* Au₂Pd₃Sr [P6/mmm]: PBEsol+DMFT largest lasting moment of a d shell in the paramagnet 0.031 μB, largest instantaneous moment of a d shell 0.574 μB, mass enhancement of the quasiparticles 1.037